Calculated properties

r2SCAN+rVV10 gives Rb2PtCl6 (Fm-3m) a hull distance of 0.0 meV per atom, a cohesive energy E_c of 3.29 eV per atom, a crystallographic density D_x of 4.05 g cm⁻³ and a ΔH_f (incl. SOC) of -1.562 eV per atom. Experiment gives it a density of 3.94 g/cm³ (290.65 K) and a formation enthalpy of -1245.6 kJ/mol, or -1.4344 eV/atom (298 K). r²SCAN predicts that PdAg (P-6m2) has an ε_2^inter(0.5 eV) of 20, an ε_2^inter(0.75 eV) of 18, an ε_2^inter(1 eV) of 21, an ε_2^inter(1.25 eV) of 18, an ε_2^inter(1.5 eV) of 17 and an ε_2^inter(2 eV) of 14. r²SCAN predicts that Mg2Ti2Ir3 (R-3m) has an ε_2^inter(0.5 eV) of 62, an ε_2^inter(0.75 eV) of 54, an ε_2^inter(1 eV) of 34, an ε_2^inter(1.25 eV) of 27, an ε_2^inter(1.5 eV) of 20 and an ε_2^inter(2 eV) of 15. r2SCAN+rVV10 gives Ba3Sr3Sb2N2 (P63/mmc) an average volume of barium atoms by Bader partitioning of 27.9 Å3, an average volume of strontium atoms by Bader partitioning of 20.9 Å3, an average volume of antimony atoms by Bader partitioning of 57.4 Å3 and an average volume of nitrogen atoms by Bader partitioning of 19.4 Å3. r²SCAN predicts that RbAg2F4 (C2/c) has a m_e* of 13.00 m0. r²SCAN gives NbMnNi (Imma) a net spin moment of 0.0 μB per atom. r²SCAN gives La2B3C2 (Cmmm) a λ at the reflectance dip of 570 nm and a dip reflectivity R_dip of 37 %. r²SCAN predicts that Ti3Co4In (R-3m) has a ħω_p of 2.33 eV, a root mean square (RMS) electron velocity on the Fermi surface of 3.13 ×10⁵ m/s, a bulk resistivity × electron mean free path of 30.1 ×10⁻¹⁶ Ω m², a minimum plasma frequency of 2.26 eV, a largest principal plasma frequency of 2.46 eV and a ρλ along the most favorable axis of 27.0 ×10⁻¹⁶ Ω m².